Calculated properties

rhombohedral CoNb3Zr in R3m, rhombohedral / PET-OMat-S (machine-learned potential) / volume 17.3 Å³/atom